compound; symmetry; method; Debye temperature ΘD from the average sound velocity [K]
ScCd2; P6/mmm; PBEsol; 280.8